Calculated properties

| Compound | Case | Method | Remark | Total ionisation cross section σ<sub>ion</sub> for 100 eV electrons [Å²] | Total ionisation cross section σ<sub>ion</sub> for 200 eV electrons [Å²] | Total ionisation cross section σ<sub>ion</sub> for 500 eV electrons [Å²] | Total ionisation cross section σ<sub>ion</sub> for 1000 eV electrons [Å²] |
|---|---|---|---|---|---|---|---|
| gaseous InBr3(CO) | name: tribromo(carbonyl)indium | binary-encounter-Bethe (BEB) theory on G0W0 levels//ωB97X-D3(BJ) | not checked against measurements | 18.2 | 14.3 | 8.40 | 5.11 |
| gaseous TiCl3(O2CH) | name: trichloro(formato)titanium | binary-encounter-Bethe (BEB) theory on G0W0 levels//ωB97X-D3(BJ) | not checked against measurements | 17.7 | 14.3 | 8.54 | 5.21 |
| gaseous IrF2Cl2 | name: dichlorodifluoroiridium | binary-encounter-Bethe (BEB) theory on G0W0 levels//ωB97X-D3(BJ) | not checked against measurements | 13.8 | 11.5 | 7.06 | 4.36 |
| gaseous InCl3(NH3) | name: amminetrichloroindium | binary-encounter-Bethe (BEB) theory on G0W0 levels//ωB97X-D3(BJ) | not checked against measurements | 16.8 | 13.4 | 7.93 | 4.83 |
| gaseous MoO2Cl(OiPr) | name: chloro(isopropoxo)dioxomolybdenum | binary-encounter-Bethe (BEB) theory on G0W0 levels//ωB97X-D3(BJ) | not checked against measurements | 20.1 | 16.6 | 10.0 | 6.13 |
| gaseous ZnMe(hfac) | name: (hexafluoroacetylacetonato)(methyl)zinc | binary-encounter-Bethe (BEB) theory on G0W0 levels//ωB97X-D3(BJ) | not checked against measurements | 23.3 | 21.1 | 13.9 | 8.90 |
| gaseous SeOBr2 | name: dibromooxoselenium | binary-encounter-Bethe (BEB) theory on G0W0 levels//ωB97X-D3(BJ) | not checked against measurements | 12.9 | 9.91 | 5.68 | 3.40 |
| gaseous ZrCl3(OCH2CF3) | name: trichloro(2,2,2-trifluoroethoxo)zirconium | binary-encounter-Bethe (BEB) theory on G0W0 levels//ωB97X-D3(BJ) | not checked against measurements | 22.2 | 18.4 | 11.2 | 6.90 |
| gaseous InH2(OSiMe3) | name: dihydrido(trimethylsiloxo)indium | binary-encounter-Bethe (BEB) theory on G0W0 levels//ωB97X-D3(BJ) | not checked against measurements | 19.4 | 15.5 | 9.18 | 5.60 |
| gaseous TeO(OH)2 | name: dihydroxooxotellurium | binary-encounter-Bethe (BEB) theory on G0W0 levels//ωB97X-D3(BJ) | not checked against measurements | 9.77 | 8.13 | 4.96 | 3.05 |
| gaseous PtF2 | name: platinum difluoride | binary-encounter-Bethe (BEB) theory on G0W0 levels//ωB97X-D3(BJ) | not checked against measurements | 7.94 | 6.98 | 4.49 | 2.82 |
| gaseous SiH3(OAc) | name: (acetato)silane | binary-encounter-Bethe (BEB) theory on G0W0 levels//ωB97X-D3(BJ) | not checked against measurements | 11.5 | 9.39 | 5.62 | 3.44 |
| gaseous InClI2 | name: chlorodiiodoindium | binary-encounter-Bethe (BEB) theory on G0W0 levels//ωB97X-D3(BJ) | not checked against measurements | 16.6 | 12.6 | 7.20 | 4.34 |
| gaseous Al(CH2tBu)Cl2 | name: dichloro(neopentyl)aluminium | binary-encounter-Bethe (BEB) theory on G0W0 levels//ωB97X-D3(BJ) | not checked against measurements | 22.9 | 17.7 | 10.2 | 6.10 |
| gaseous SiBr3I | name: tribromoiodosilane | binary-encounter-Bethe (BEB) theory on G0W0 levels//ωB97X-D3(BJ) | not checked against measurements | 19.0 | 14.0 | 7.71 | 4.55 |
| gaseous Nb(O)Me3 | name: trimethyloxoniobium | binary-encounter-Bethe (BEB) theory on G0W0 levels//ωB97X-D3(BJ) | not checked against measurements | 16.1 | 12.8 | 7.55 | 4.58 |
| gaseous SiFCl2Br | name: bromodichlorofluorosilane | binary-encounter-Bethe (BEB) theory on G0W0 levels//ωB97X-D3(BJ) | not checked against measurements | 13.2 | 10.4 | 6.09 | 3.68 |
| gaseous AlF3(py) | name: trifluoro(pyridine)aluminium | binary-encounter-Bethe (BEB) theory on G0W0 levels//ωB97X-D3(BJ) | not checked against measurements | 17.5 | 14.8 | 9.19 | 5.70 |
| gaseous InCl2(OEt) | name: dichloro(ethoxo)indium | binary-encounter-Bethe (BEB) theory on G0W0 levels//ωB97X-D3(BJ) | not checked against measurements | 17.6 | 14.2 | 8.56 | 5.24 |
| gaseous BrO2 | name: bromine dioxide | binary-encounter-Bethe (BEB) theory on G0W0 levels//ωB97X-D3(BJ) | not checked against measurements | 6.67 | 5.60 | 3.43 | 2.11 |
| gaseous SnFBr3 | name: tribromofluorotin | binary-encounter-Bethe (BEB) theory on G0W0 levels//ωB97X-D3(BJ) | not checked against measurements | 15.3 | 11.8 | 6.77 | 4.06 |
| gaseous VOBr3 | name: tribromooxovanadium | binary-encounter-Bethe (BEB) theory on G0W0 levels//ωB97X-D3(BJ) | not checked against measurements | 16.2 | 12.7 | 7.38 | 4.46 |
| gaseous [ZnBr2]2 | name: zinc dibromide dimer | binary-encounter-Bethe (BEB) theory on G0W0 levels//ωB97X-D3(BJ) | not checked against measurements | 20.5 | 16.4 | 10.1 | 6.30 |
| gaseous AsCl2(NHMe) | name: dichloro(methylamino)arsine | binary-encounter-Bethe (BEB) theory on G0W0 levels//ωB97X-D3(BJ) | not checked against measurements | 15.5 | 12.0 | 6.86 | 4.11 |